Computed values

[r²SCAN] hexagonal Zr₂Mn₃Si in P6₃/mmc: elastic shear modulus = 84 GPa, Young's modulus (Y) = 190 GPa
[r²SCAN] orthorhombic Ba₂Mn₂P₃H in Cmcm: elastic shear modulus = 31 GPa, Young's modulus (Y) = 76 GPa
[r²SCAN] hexagonal NbWFe₄ in P6₃mc: elastic shear modulus = 113 GPa, Young's modulus (Y) = 284 GPa
[r²SCAN] orthorhombic AuF₂ (gold(II) fluoride) in Immm: elastic shear modulus = 13 GPa, Young's modulus (Y) = 34 GPa
[r²SCAN] BaTiN2 in P4/nmm: elastic shear modulus = 49 GPa, Young's modulus (Y) = 129 GPa
[r²SCAN] triclinic BeB₂O₄ in P1̄: elastic shear modulus = 167 GPa, Young's modulus (Y) = 414 GPa
[r²SCAN] cubic Ce₃HfO₈ in Pm3̄m: elastic shear modulus = 85 GPa, Young's modulus (Y) = 224 GPa
[r2SCAN+U] rhombohedral CoO(OH) (cobalt(III) oxide hydroxide) in R3m, non-spin-polarized: elastic shear modulus = 67.8 GPa, Young's modulus (Y) = 177 GPa